Calculated properties

amorphous 3:1:1 indium-gallium-zinc oxide, Ga atom (neighbours O at 1.82, 1.83 and 1.84 Å; H at 1.59 Å; nearest metal In at 2.84 Å; 1.59 Å from the defect) at an O vacancy holding one H (charge +1; as H on metal; the missing O was bonded to 2 In, 1 Ga and 1 Zn; nearest metals Ga at 1.8 Å, Zn at 2.3 Å, In at 2.6 Å, In at 2.9 Å and In at 3.1 Å)
functional: HSE06 ΔSCF on r2SCAN geometries
remark: not checked against measurements; a learned potential made the glass; without the cell's charged background, about 0.2 eV higher per unit of positive charge
core-level Ga 2p binding-energy shift (relative to its element's mean in the defect-free film): -0.18 eV